First-principles data

Q: What does HSE06 on r²SCAN+rVV10 geometries give for B-substituted wurtzite GaN (16.7% cation-site substitution) ((0001) film, -1% epitaxial strain, one Ga₄₀B₈N₄₈ SQS supercell) (remark: this method missed its lab check)?
A: The calculated band gap Eg (counting any defect levels) is 3.65 eV.

Task: estimate the LDA result for vacancy-compensated Ca-doped Hf₀.₅Zr₀.₅O₂ in the antipolar Pbca structure, 3.12% Ca on cation sites, 1.56% V_O on O sites (epitaxially strained to the (001) plane of the polar phase at -1% biaxial strain, in its own lowest-energy orientation, single Zr₁₆Hf₁₅CaO₆₃ SQS) (remark: not checked against measurements).
Answer: calculated band gap Eg (counting any defect levels) 3.75 eV

Task: estimate the HSE06 on r²SCAN+rVV10 geometries result for (Mg, Hf)-codoped w-GaN with Mg on 8.33% and Hf on 8.33% of cation sites ((0001) film, -2% epitaxial strain, one Ga₄₀Mg₄Hf₄N₄₈ SQS supercell) (remark: this method missed its lab check).
Answer: calculated band gap Eg (counting any defect levels) 3.16 eV

Q: What does HSE06 on r²SCAN+rVV10 geometries give for polar orthorhombic (Pca21) Hf0.5Zr0.5O2 with Si on 6.25% of the cation sites ((001) film at -2% biaxial strain, one quasi-random Hf15Zr15Si2O64 cell) (remark: not checked against measurements)?
A: The calculated band gap Eg (counting any defect levels) is 5.54 eV.

Q: What does HSE06 give for ZrO₂ (polar orthorhombic, No. 29) doped with Y and Ta on 3.12% and 3.12% of the cation sites respectively (fully relaxed, single Zr₃₀YTaO₆₄ SQS) (remark: not checked against measurements)?
A: The calculated band gap Eg (counting any defect levels) is 5.31 eV.

Q: What does LDA give for Sc-doped monoclinic Hf₀.₅Zr₀.₅O₂ (P21/c) with Sc on 6.25% of cation sites and charge-compensating vacancies on 1.56% of O sites (fully relaxed, single Hf₁₅Zr₁₅Sc₂O₆₃ SQS) (remark: not checked against measurements)?
A: The calculated band gap Eg (counting any defect levels) is 3.44 eV.

Task: estimate the HSE06 result for ZrO₂ in the polar orthorhombic Pca2_1 structure with La replacing 6.25% and Ti replacing 3.12% of the cations, charge-balanced by vacancies on 1.56% of the O sites (fully relaxed, single Zr₂₉La₂TiO₆₃ SQS) (remark: not checked against measurements).
Answer: calculated band gap Eg (counting any defect levels) 4.81 eV

Task: estimate the HSE06 on r²SCAN+rVV10 geometries result for the (101̄0)-plane 180° domain wall of wz-CdSe (zigzag IDB*, -3% biaxial strain in the c-plane) (remark: not checked against measurements; small changes of the gap are unreliable).
Answer: calculated band gap Eg (of a single domain, on the supercell's k-mesh) 1.46 eV, calculated band gap Eg (with the walls, on the supercell's k-mesh) 1.50 eV, VBM shift relative to a single domain -0.01 eV and change in conduction band minimum from the single-domain value 0.04 eV